First-principles data

Q³ α-cristobalite SiO2(101) surface (4.9 SiOH nm⁻²), band of the O-H stretch of weakly hydrogen-bonded OH bonded to Si (the higher in wavenumber of 2 such; one mode per cell) at the reacting site before the step Mg-O-H* + Hf(NMe2)4 → Mg-O-Hf(NMe2)3* + HNMe2 (earlier: MgCp2 binds at O-H and loses Cp as CpH, then H2O replaces the grafted group's Cp with OH, releasing CpH), 1.6 nm² cell by rev-vdW-DF2 (remark: not checked against measurements; other bonds also changed, which the equation doesn't show) => infrared intensity (per cell, field normal to the surface) 12 km/mol
HfO2(-111) (monoclinic, hydroxylated, terminal OH 2.3/nm², bridging OH 2.3/nm²), band of the O-H stretch of OH bonded to Hf (one mode per cell) at the reacting site before the step O-H* + TaCl5 → O-TaCl4* + HCl, 1.3 nm² cell by rev-vdW-DF2 (remark: not checked against measurements) => infrared intensity (per cell, field normal to the surface) 12 km/mol
amorphous InGaZnO4 with 6.9 OH/nm², band of the Ga-O stretch of OH bonded to Ga (the higher in wavenumber of 2 such; one mode per cell) at the reacting site before the step O-H* + Si(OEt)4 → O-Si(OEt)3* + EtOH, 1.2 nm² cell by DFT-PBEsol (remark: not checked against measurements; one small patch, and a learned potential made the glass) => infrared intensity (per cell, field normal to the surface) 23 km/mol
(001)-oriented silicon (2×1 surface, bare apart from the active site), band of the Si-H stretch of SiH bonded to three Si (one mode per cell) at the reacting site before the step Br* + H* → HBr(g) (at the two atoms of one dimer (Si-Br and Si-H)), 2.4 nm² cell by DFT-PBEsol (remark: not checked against measurements; rough, from few k-points) => infrared intensity (per cell, summed over both in-plane directions) 16 km/mol
β-Si3N4(0001) with 6.0 NH2/nm² and 6.0 NH/nm², band of the rock of NH2 bonded to two Si (one mode per cell) at the reacting site after the step N-MoCl4* + NH3 → N-MoCl3(NH2)* + HCl (earlier: MoCl5 binds at N-H and loses Cl as HCl; one surface proton had also moved), 1.5 nm² cell by rev-vdW-DF2 (remark: not checked against measurements; the product may have lower forms) => infrared intensity (per cell, field normal to the surface) 4.5 km/mol
hydroxyl-terminated α-Al2O3(0001) (15.3 μ-OH/nm²), band of the bend of OH bonded to two Al (the 2nd highest in wavenumber of 4 such; 2 modes per cell) at the reacting site after the step O-H* + Si(nPr)Cl3 → O-Si(nPr)Cl2* + HCl, 1.4 nm² cell by r²SCAN+rVV10 (remark: not checked against measurements; the product may have lower forms; less sure, as it couples to atoms that were held) => infrared intensity (per cell, field normal to the surface) 35 km/mol
hydroxylated bixbyite In2O3(111), with 3.4 bridging OH per nm², band of the rock of CH3 bonded to Si (mixed with the antisymmetric Si-C stretch of CH3 bonded to Si; the 3rd highest in wavenumber of 3 such; 2 modes per cell) at the reacting site after the step O-H* + SiMe3(NMe2) → O-SiMe3* + HNMe2, 1.8 nm² cell by rev-vdW-DF2 (remark: not checked against measurements; the product may have lower forms) => infrared intensity (per cell, field normal to the surface) 0.6 km/mol
clean germanium (100) surface with p(2×2) dimer buckling, band of the rock of CH3 bonded to Si (the highest in wavenumber of 3 such; 3 modes per cell) at the reacting site after the step SiMe3(NMe2) → SiMe3* + NMe2*, 1.3 nm² cell by rev-vdW-DF2 (remark: not checked against measurements; the product may have lower forms) => infrared intensity (per cell, field normal to the surface) 52 km/mol
clean Ru(0001) surface, band of the up-and-down vibration of H bonded to three Ru (mixed with the in-plane vibration of H bonded to three Ru; one mode per cell) at the reacting site after the step C5H5* → C5H4* + H* (earlier: Cp is adsorbed alone), 1.0 nm² cell by DFT-PBEsol (remark: not checked against measurements; the product may have lower forms) => infrared intensity (per cell, field normal to the surface) 0.0 km/mol
bare Ir(111), band of the symmetric C-H stretch of CH2 bonded to C and Zn (one mode per cell) at the reacting site before the step ZnEt* → Zn* + Et* (earlier: ZnEt2 dissociates at its bond to Et), 1.0 nm² cell by DFT-PBEsol (remark: not checked against measurements) => infrared intensity (per cell, field normal to the surface) 0.9 km/mol
adsorbate-free InP(110), band of the symmetric C-H stretch of CH3 bonded to Si (3 modes per cell) at the reacting site after the step SiMe3(NMe2) → SiMe3* + NMe2*, 1.5 nm² cell by DFT-PBEsol (remark: not checked against measurements; the product may have lower forms; rough, from few k-points) => infrared intensity (per cell, summed over both in-plane directions) 58 km/mol